DFT results

- SiO₂(101) surface (α-cristobalite) bearing 4.9 OH/nm² as single silanols, reaction O-Mn(C5H5)* + H2S → O-Mn(SH)* + CpH (co-reactant's ligand exchange; following O-H* + MnCp2 → O-Mn(C5H5)* + CpH; the grafted Mn is bonded to one O and one OH of the surface), slab model with a 1.63 nm² lateral cell: transition-state theory on ωB97M-V//r²SCAN+rVV10 (remark: r2SCAN+rVV10 missed its lab check on barriers; the reference surface isn't in its lowest form; the reference surface relaxed to a lower form) log10 of the surface reaction rate constant in s⁻¹, starting from the adsorbed state, at 300 °C 6.8, log10 of the surface reaction rate constant in s⁻¹, starting from the adsorbed state, at 400 °C 7.6